Calculated properties

splitting of RhCl(CO)2* into RhCl(CO)* and CO* on the (111) face of rhodium with preadsorbed hydrogen at 11.9 × 10¹⁴ cm⁻², periodic surface cell of 1.01 square nanometres | RPBE//rev-vdW-DF2 | E_a from the adsorbed reactant: 0.24 eV | transition-state level on the energy profile, with the gas-phase reactant as zero: -0.97 eV | change in transition-state energy from the clean surface, with both energies relative to the gas: 0.69 eV